| Formula | Space group | Case | Functional | Remark | Result |
|---|---|---|---|---|---|
| amorphous InGaZnO₄ with a low mass density of 4.75 g cm⁻³ | - | Zn atom (bonded to 4 O at 1.85 to 2.05 Å), no defects, quench #8 | LAK on r2SCAN geometries | such values missed their lab check; a learned potential made the glass | C_Q(⁶⁷Zn) 31.7 MHz |
| Si | Fd3̄m | (111) cleavage with N occupying interstitial sites on the fracture plane, 1.95 N atoms/nm² (1 per 4 primitive surface cells), charge-neutral supercell, cleaved between atomic layers 2.36 Å apart, N on the relaxed cleavage surface | r²SCAN | may depend on the slab's thickness; may be a surface state | E_vac − E_HOMO for the surface with N 5.04 eV |
| amorphous multicomponent oxide with In, Ga and Zn cations in a mole ratio of 1:2:1 | - | O atom (bonded to 1 In and 2 Ga at 1.82 to 2.26 Å), no defects, quench #1 | r²SCAN | such values missed their lab check; a learned potential made the glass | C_Q(¹⁷O) 5.61 MHz; η_Q 0.46 |
| Ni | Fm-3m | solute Au on the (111) surface, unreconstructed, with the A step (close-packed, with a square microfacet), on the vicinal (557) surface with terraces 12.0 Å wide, one Au per 7.3 Å of step | PBEsol | not checked against measurements | energetic preference for the best step site over the best terrace site (positive for accumulation at steps) 0.20 eV; change in step line energy upon Au segregation from the terrace to the step edge -28 meV/Å; base-10 logarithm of the occupation of the most favourable step site relative to the most favourable terrace site (dilute Boltzmann approximation, 25 °C) 3.4; base-10 logarithm of the occupation of the most favourable step site relative to the most favourable terrace site (dilute Boltzmann approximation, 200 °C) 2.2; base-10 logarithm of the occupation of the most favourable step site relative to the most favourable terrace site (dilute Boltzmann approximation, 400 °C) 1.5 |